Calculated properties

NaCa2CsCl6 [R3]
functional: GGA-PBEsol
ΔH$_{f}$: -2.26 eV atom⁻¹

TiZrSn2Sb2 [P4mm]
functional: vdW-DF3-opt1
remark: doubtful: it includes the strain energy of another functional's geometry
ΔH$_{f}$: -0.41 eV atom⁻¹

Sb$_{3}$AlN$_{3}$P [P3m1]
functional: SevenNet-0 (machine-learned potential)
remark: doubtful: it relaxed to a cell whose proportions differ from the given one's by over 8%
ΔH$_{f}$: 0.38 eV atom⁻¹

LaSeCl [F$\bar{4}$3m]
functional: r²SCAN
ΔH$_{f}$: -2.50 eV atom⁻¹

BaRh$_{2}$GeAs [I4mm]
functional: r²SCAN
ΔH$_{f}$: -0.90 eV atom⁻¹

K$_{3}$Br$_{2}$ClF$_{6}$ [C2/m]
functional: LDA
ΔH$_{f}$: -1.97 eV atom⁻¹

barium calcium selenide Ba$_{3}$CaSe$_{4}$ [P4/mmm]
functional: LDA
ΔH$_{f}$: -2.02 eV atom⁻¹

Sn$_{3}$TeS$_{2}$Se$_{3}$ [P3m1]
functional: r2SCAN+rVV10
remark: doubtful: it includes the strain energy of another functional's geometry
ΔH$_{f}$: -0.42 eV atom⁻¹

Au-In-Sn compound AuInSn [F$\bar{4}$3m]
functional: GGA-PBEsol
ΔH$_{f}$: -0.21 eV atom⁻¹

HfGe$_{4}$SiN$_{8}$ [R3m]
functional: SCAN+rVV10
ΔH$_{f}$: -0.48 eV atom⁻¹

niobium indium carbide Nb$_{2}$InC [R3m]
functional: HSE
ΔH$_{f}$: -0.58 eV atom⁻¹

Li$_{2}$Ba$_{2}$SbAs [P$\bar{6}$m2]
functional: GGA-PBEsol
ΔH$_{f}$: -0.97 eV atom⁻¹

Mg$_{3}$HfTi$_{2}$Ir$_{3}$Ga$_{3}$ [Imm2]
functional: MACE-MPA-0+D3(BJ) (machine-learned potential)
ΔH$_{f}$: -0.57 eV atom⁻¹

In$_{2}$VAsO$_{8}$ [Amm2]
functional: TM
ΔH$_{f}$: -1.80 eV atom⁻¹

Ca6S5Se [C2/m]
functional: BEEF-vdW
ΔH$_{f}$: -2.24 eV atom⁻¹

Pt-Ni compound PtNi$_{5}$ [P4/mmm]
functional: r²SCAN
ΔH$_{f}$: 0.00 eV atom⁻¹